Simulation summary

r2SCAN meta-GGA predicts that an O atom (bonded to 3 In and 1 Zn; to 2 In and 1 Zn without the defect; 3.44 Å from the defect) at interstitial H (charge +1; as a hydroxyl; nearest metals In at 2.6 Å, In at 2.6 Å, Ga at 2.8 Å, Zn at 3.4 Å and In at 3.5 Å) in low-density a-InGaZnO4 (ρ = 4.75 g/cm³) (remark: not checked against measurements; a learned potential made the glass; without the cell's charged background, about 0.2 eV higher per unit of positive charge; with the core hole its sign may differ) has an initial-state O 1s core-level binding energy shift relative to the O average in the defect-free film of -0.47 eV and an initial-state chemical shift of the O 1s XPS binding energy from the same atom's defect-free value of 0.12 eV.
r2SCAN+rVV10 predicts that the band of the Si-Cl stretch of Cl bonded to Si (one mode per cell) at the reacting site after the step SiH2Cl2(g) → SiH2Cl* + Cl* (at neighbouring atoms of two dimers in one row (bare Ge and bare Ge)) on (2×1) Si(001) with H termination everywhere else (2.4 nm² cell) (remark: the product may have lower forms) has a harmonic wavenumber of 550 cm-1 and a harmonic frequency ω of the deuterated analog (D for H) of 538 cm-1.